CoNi2 (I4/mmm), biaxially strained by +1% in the (001) plane by r²SCAN -> density of states within about 0.2 eV of the Fermi level 0.840 states/eV per atom, mean Fermi velocity 3.835 10⁵ m/s, spin polarisation near the Fermi level -63.28 %, largest spin moment on one atom 1.982 μB, energy relative to the unstrained cell 2.161 meV/atom, mean in-plane stress, positive in tension 3.059 GPa
YTaGa (P4/nmm), lattice parameters set to ScTaGa values by GGA-PBEsol -> density of states within about 0.2 eV of the Fermi level 0.865 states/eV per atom, Drude plasma energy (mean over directions) 4.006 eV, Drude plasma energy (in the basal plane) 4.513 eV, Drude plasma energy (along c) 2.721 eV, resistivity times mean free path, ρλ (mean over directions) 13.44 10⁻¹⁶ Ω m², resistivity times mean free path, ρλ (in the basal plane) 10.79 10⁻¹⁶ Ω m²
Ti3Ir2NiAl3 (P-62m), +4.5% biaxial strain in the (0001) plane, other dimensions held by HSE -> density of states within about 0.2 eV of the Fermi level 0.143 states/eV per atom, energy relative to the unstrained cell 77.02 meV/atom, mean in-plane stress, positive in tension 16.78 GPa
ZrNbS3Te (P3m1) by r²SCAN+rVV10+SOC -> density of states within about 0.2 eV of the Fermi level 0.546 states/eV per atom